Formula & Space group & Method & Density of states within about 0.4 eV of the Fermi level [states/eV per atom] \\
\hline
Li5CaZn5Sn intermetallic & Cm, no. 8 & SG4 & 0.357 \\